First-principles data

At the r2SCAN meta-GGA level, an O atom (bonded to 1 In and 2 Zn; 3.76 Å from the defect) at an O vacancy (charge +2; the missing O was bonded to 1 In, 1 Ga and 1 Zn; nearest metals In at 2.6 Å, Zn at 2.9 Å and Zn at 3.4 Å) in amorphous InGaZnO4 with a low mass density of 5.24 g cm⁻³ (remark: such values missed their lab check; a learned potential made the glass; includes a lasting rearrangement of the glass) shows a NQCC C_Q for ¹⁷O of 5.46 MHz and a quadrupole asymmetry parameter η of 0.55.